First-principles data

When B2 ScAg (space group Pm-3m) is calculated with revPBE, the density of states within about 0.4 eV of the Fermi level is 0.973 states/eV per atom. We ran DFT (PBEsol) on the (010) surface plane of orthorhombic SbZn (11.5 Å film) and found that its ionization potential is 4.4 eV. When the (110) surface plane of IrRuSnZn (space group P4mm) (6.6 Å film) is calculated with DFT (PBE), the density of states within about 0.2 eV of the Fermi level is 0.953 states/eV per atom. We ran PBEsol+D3(BJ) on a neutral tellurium-site vacancy (V_Te) (next to 3 Bi and 3 Sb) in BiSbTe3 (space group P-1) (30-atom cell, from the pure elements) (remark: doubtful: it includes the strain energy of another functional's geometry) and found that its formation energy is 2.2 eV. When silicon-site indium (In_Si) in Hf3N8Si3 (space group R3) (1 in 6) is calculated with r2SCAN meta-GGA, the calculated widest gap near the Fermi level is 1.666 eV and the calculated gap between filled and empty levels is 0.639 eV. When the (10-10) surface plane of Co2NiSi6 (space group P-3m1) (9.7 Å film) is calculated with DFT-LDA, the work function is 5.2 eV. When CaMgTe4 (space group P21/c) is calculated with SevenNet-0 (machine-learned potential), the formation energy is -0.8 eV/atom. We ran DFT (PBEsol) on a neutral sulfur-on-lead antisite defect (S_Pb) (next to 6 Te) in Pb4S2SnTe3 (space group C2/m) (30-atom cell) and found that its mean outward shift of the defect site's first shell of neighbours is -0.085 Å and its largest shift of a host atom is 0.236 Å.